Calculated properties

monticellite (CaMgSiO4) [Pnma] was studied in HSE06, where its theoretical bandgap equals 6.53 eV.
Within HSE06, K₂AuBr₇ [I4/mmm] is found to have a theoretical bandgap of 1.75 eV.
Within r²SCAN, Ba₂OsO₅(OH) [Cm] is found to have a theoretical bandgap of 0.33 eV.
LiH₂F₃ [Pnma] was studied in r²SCAN+rVV10, where its theoretical bandgap equals 9.01 eV.
Sr3TaP4 [Pnma] was studied in r²SCAN+rVV10, where its theoretical bandgap equals 0.00 eV.
CuMgNiF₆ [P4₂nm] was studied in r²SCAN+U, where its theoretical bandgap equals 2.58 eV.
Within HSE06, K₄Pa₃NpN₈ [R-3m] is found to have a theoretical bandgap of 2.30 eV.
C₃H₄N₂OS [P2₁/c] was studied in HSE06, where its theoretical bandgap equals 4.85 eV.
Within HSE06, CoTaTe₄ [Pmn2₁] is found to have a theoretical bandgap of 0.00 eV.
Within HSE06, RaSr₂O₃ [P-3m1] is found to have a theoretical bandgap of 4.00 eV.
Mg2MnAsO6 [P1] was studied in r²SCAN+U, where its theoretical bandgap equals 1.45 eV.
Within r²SCAN, Fe₂Rh₉Zn [P4/mmm] is found to have a theoretical bandgap of 0.00 eV.
Within HSE06, YPuCl₆ [C2] is found to have a theoretical bandgap of 3.56 eV.
Bi₃PdO₇ [C222₁] was studied in HSE06, where its theoretical bandgap equals 0.00 eV.
Y₃IrSi₃ [C2/m] was studied in HSE06, where its theoretical bandgap equals 0.00 eV.
Within r²SCAN, CaYPd₂In₄ [Amm2] is found to have a theoretical bandgap of 0.00 eV.
Within r²SCAN+U, Li₄CrSnO₆ [C2] is found to have a theoretical bandgap of 0.92 eV.
LiBi3O4At2 [Amm2] was studied in r²SCAN, where its theoretical bandgap equals 1.45 eV.
Within r²SCAN, Zr4Al2S [C2/m] is found to have a theoretical bandgap of 0.00 eV.
Within HSE06, Sn3GeBr8 [R-3m] is found to have a theoretical bandgap of 2.67 eV.
Within HSE06, YbPtO3 [Cmcm] is found to have a theoretical bandgap of 0.67 eV.
K₆PbF₈ [R-3] was studied in HSE06, where its theoretical bandgap equals 6.45 eV.
Within HSE06, AgNiFeF₆ [P-31c] is found to have a theoretical bandgap of 3.22 eV.
NaErO₂ [R-3m] was studied in r²SCAN (remark: 4f levels left out), where its theoretical bandgap equals 5.01 eV.
Fr₂AcAgCl₆ [Fm-3m] was studied in HSE06, where its theoretical bandgap equals 4.68 eV.
C₁₀H₁₀Br₂O₆ [Cc] was studied in HSE06, where its theoretical bandgap equals 3.71 eV.
Ba₂CaCu₂ZnO₆ [P4/mmm] was studied in r²SCAN+U, where its theoretical bandgap equals 0.94 eV.
CrReO₄ [C2/m] was studied in HSE06, where its theoretical bandgap equals 0.98 eV.
Cs₂Ce₂PaS₆ [C2/m] was studied in HSE06, where its theoretical bandgap equals 1.95 eV.
Within HSE06, KTlCuBr4 [P21/m] is found to have a theoretical bandgap of 1.37 eV.
HoNiAl [P-62m] was studied in r²SCAN (remark: 4f levels left out), where its theoretical bandgap equals 0.00 eV.
Within HSE06, C₁₄H₁₄CdN₄O₄ [Iba2] is found to have a theoretical bandgap of 3.90 eV.